Calculated properties

- HfZrO4 (Pmmn), (010) surface, 7.1 Å film: CHGNet 0.3.0+D3(BJ) (machine-learned potential) surface energy 1.15 J/m²